Simulation summary

SOGGA run on Hf₅PtZn₄ (P4/mmm, no. 123), (101) surface plane, 12.9 Å film finished: N(E) within ~0.2 eV of EF = 0.747 states/eV per atom
MACE-MPA-0 (machine-learned potential) run on VIr3 (Pm-3m), (311) surface, 5.7 Å film finished: surface energy per unit area = 3.04 J/m2
r²SCAN run on MgRuNiGa (F4̄3m, no. 216), neutral antisite Ni on the Ru sublattice (Ni_Ru), 32-atom cell finished: N(E) within ~0.4 eV of EF = 0.381 states/eV per atom
LDA run on Hf₆CO₂ (P3̄1m, no. 162) finished: N(E) within ~0.4 eV of EF = 0.746 states/eV per atom